Q: What does DFT-r2SCAN give for Fe3CoAl4 (P4/mmm) (treated as non-magnetic)?
A: The cell volume per atom is 11.4 Å³ per atom.

Task: estimate the DFT-HSE06 result for HfSe2S (P21/m).
Answer: calculated smallest direct gap 1.47 eV and calculated band gap with SOC 1.20 eV

Task: estimate the r2SCANh result for Pb16Ti15RuO48 (I4/mmm) (remark: the magnetic order is undecided).
Answer: largest atomic magnetic moment 1.07 μ_B and saturation magnetization 0.02 T

Q: What does r2SCAN+U, at the ground state's structure give for BaSiF6 (R-3m)?
A: The estimated energy of the trivalent cerium 5d state below the bottom of the conduction band is 2.73 eV.

Q: What does DFT-HSE06 give for Zn2TeSe (I-42d)?
A: The calculated smallest direct gap is 2.22 eV and the calculated band gap with SOC is 2.01 eV.
When ZnSe0.5Te0.5 (alloy, F-43m) is measured, the band gap is 2.12 eV.

Q: What does r2SCAN+rVV10 give for Zr2SeS2 (Fddd)?
A: The net magnetization is 0.00 Bohr magnetons per atom.

Task: estimate the DFT-r2SCAN result for zircon-type YAsO4 (I41/amd).
Answer: electronic contribution to the dielectric constant 3.34, lowest Γ-point optical vibrational wavenumber 92 cm-1 and highest Γ-point phonon frequency including LO–TO splitting 936 cm-1

Q: What does DFT-r2SCAN give for Zr2Cd3 (I4/mmm) (remark: the magnetic order is undecided)?
A: The largest atomic magnetic moment is 0.51 μ_B, the saturation magnetization is 0.16 T, the abs(P(EF)) is 20 % and the energy change from FM to the most stable non-FM ordering is 1 meV per magnetic atom.

Task: estimate the r2SCAN+U+rVV10 result for NiGe(BO3)2 (R-3).
Answer: modulus of rigidity (G) 115 GPa and Young's modulus 289 GPa

Q: What does DFT-PBEsol give for Nb3B4 (Immm)?
A: The modulus of rigidity (G) is 217 GPa and the Young's modulus is 521 GPa.

Task: estimate the DFT-r2SCAN result for YBrF2 (R-3m).
Answer: modulus of rigidity (G) 14 GPa and Young's modulus 36 GPa

Q: What does DFT-r2SCAN give for Ba2FeO4 (P2_1/c)?
A: The ρ_calc is 5.54 g cm⁻³, the energy relative to competing phases is 13 meV/atom and the cohesive energy Ec is 5.31 eV atom⁻¹.

Q: What does DFT-r2SCAN give for FeIr (P-6m2)?
A: The incompressibility is 251 GPa.

Q: What does r2SCAN+rVV10 give for ZrSn2F8 (C2/m)?
A: The net magnetization is 0.00 Bohr magnetons per atom.

Q: What does DFT-r2SCAN give for PdSnSe2 (Pmn2_1)?
A: The cell volume per atom is 22.1 Å³ per atom.

Q: What does a search for hops corrected in HSE06 (with a learned potential, which alone relaxed some or all structures) give for AlTaO4 (Pbcn)?
A: The HSE06 3D percolation barrier for interstitial H migration is 1.496 eV.